Q: What does DFT-r2SCAN give for orthorhombic Ca2MgIr2 (112) (Immm, orthorhombic)?
A: The specific surface energy is 1.0 J m-2.